Calculated properties

Formula & Symmetry & Functional & Clamped-ion dielectric permittivity ε(∞) & Ionic dielectric constant & Index of refraction & Δn & Below-gap reflectance & α$_{el}$ [Å³ per formula unit] \\
\hline
Mo$_2$FeCsO$_8$ & No. 147 & r2SCAN+U and HSE06 & 3.20 & 4.95 & 1.79 & 0.096 & 0.080 & 22.3 \\